DFT results

crystal, symmetry, system, method, lowest of the three local vibrational mode energies of O (host atoms fixed) [meV], "O vibrational energy ħω (middle of three modes, frozen host lattice) [meV]", highest O vibrational frequency ħω in the rigid-lattice approximation [meV]
V₂AlC (vanadium aluminum carbide), No. 194, "oxygen trapped by the vanadium vacancy, oxygen with 3 Al and 1 V in its coordination shell", r²SCAN, 44, 75, 75